Computed values

G0W0@r2SCAN (with r2SCAN's spin-orbit coupling added) run on ordered GeTe0.75S0.25 [P2/c] finished: computed lowest direct G₀W₀ quasiparticle gap including SOC = 0.73 eV, computed offset of the smallest direct gap above the band gap in G0W0 with SOC = 0.09 eV
G0W0@r2SCAN (with r2SCAN's spin-orbit coupling added) run on hexagonal La2O3 [P-3m1] finished: computed lowest direct G₀W₀ quasiparticle gap including SOC = 5.89 eV, computed offset of the smallest direct gap above the band gap in G0W0 with SOC = 0.15 eV
G0W0@r2SCAN (with r2SCAN's spin-orbit coupling added) run on F5 In1 Sr1 [C2/c] finished: computed lowest direct G₀W₀ quasiparticle gap including SOC = 8.68 eV, computed offset of the smallest direct gap above the band gap in G0W0 with SOC = 0.00 eV
G0W0@r2SCAN (with r2SCAN's spin-orbit coupling added) run on Br1 Nb1 Te4 [C2/c] finished: computed lowest direct G₀W₀ quasiparticle gap including SOC = 0.76 eV, computed offset of the smallest direct gap above the band gap in G0W0 with SOC = 0.14 eV
G0W0@r2SCAN (with r2SCAN's spin-orbit coupling added) run on P4O7Se [P-1] finished: computed lowest direct G₀W₀ quasiparticle gap including SOC = 6.32 eV, computed offset of the smallest direct gap above the band gap in G0W0 with SOC = 0.12 eV
G0W0@r2SCAN (with r2SCAN's spin-orbit coupling added) run on cubic antiperovskite Sr3SbN finished: computed lowest direct G₀W₀ quasiparticle gap including SOC = 1.13 eV, computed offset of the smallest direct gap above the band gap in G0W0 with SOC = 0.00 eV
G0W0@r2SCAN (with r2SCAN's spin-orbit coupling added) run on As1 Ru1 Te1 [P2_1/c] finished: computed lowest direct G₀W₀ quasiparticle gap including SOC = 1.58 eV, computed offset of the smallest direct gap above the band gap in G0W0 with SOC = 0.26 eV
G0W0@r2SCAN (with r2SCAN's spin-orbit coupling added) run on S1 Te2 Zn3 [P3m1] finished: computed lowest direct G₀W₀ quasiparticle gap including SOC = 1.38 eV, computed offset of the smallest direct gap above the band gap in G0W0 with SOC = 0.00 eV
G0W0@r2SCAN (with r2SCAN's spin-orbit coupling added) run on Al2 Ga4 O9 [P-3c1] finished: computed lowest direct G₀W₀ quasiparticle gap including SOC = 6.59 eV, computed offset of the smallest direct gap above the band gap in G0W0 with SOC = 0.16 eV
G0W0@r2SCAN run on perfluoromethane (CF4) [C2/c] finished: computed lowest direct G₀W₀ quasiparticle gap including SOC = 15.67 eV, computed offset of the smallest direct gap above the band gap in G0W0 with SOC = 0.08 eV
G0W0@r2SCAN (with r2SCAN's spin-orbit coupling added) run on Mg2 N3 Nb1 [C2/c] finished: computed lowest direct G₀W₀ quasiparticle gap including SOC = 3.23 eV, computed offset of the smallest direct gap above the band gap in G0W0 with SOC = 0.66 eV
G0W0@r2SCAN (with r2SCAN's spin-orbit coupling added) run on O7 Sn2 Sr3 [Cmcm] finished: computed lowest direct G₀W₀ quasiparticle gap including SOC = 4.86 eV, computed offset of the smallest direct gap above the band gap in G0W0 with SOC = 0.16 eV
G0W0@r2SCAN (with r2SCAN's spin-orbit coupling added) run on Ba3 O6 Sb2 [P-1] finished: computed lowest direct G₀W₀ quasiparticle gap including SOC = 4.73 eV, computed offset of the smallest direct gap above the band gap in G0W0 with SOC = 0.04 eV
G0W0@r2SCAN (with r2SCAN's spin-orbit coupling added) run on In1 O8 P2 Y1 [I-4m2] finished: computed lowest direct G₀W₀ quasiparticle gap including SOC = 6.42 eV, computed offset of the smallest direct gap above the band gap in G0W0 with SOC = 0.00 eV
G0W0@r2SCAN (with r2SCAN's spin-orbit coupling added) run on As2 Cd2 Sr1 [P-3m1] finished: computed lowest direct G₀W₀ quasiparticle gap including SOC = 0.91 eV, computed offset of the smallest direct gap above the band gap in G0W0 with SOC = 0.00 eV
G0W0@r2SCAN (with r2SCAN's spin-orbit coupling added) run on Ca1 Ge1 O5 Zr1 [P-1] finished: computed lowest direct G₀W₀ quasiparticle gap including SOC = 6.51 eV, computed offset of the smallest direct gap above the band gap in G0W0 with SOC = 0.01 eV